{"formula": "Ga2NP", "sg": "P-3m1", "xc": "rVV10", "mass per unit volume [g/cm3]": 4.206, "nearest-neighbor distance averaged over all atoms [Å]": 2.163, "a-axis length [Å]": 3.270, "unit-cell edge length c [Å]": 15.73, "average distance from the Ga site to its first coordination shell [Å]": 2.025}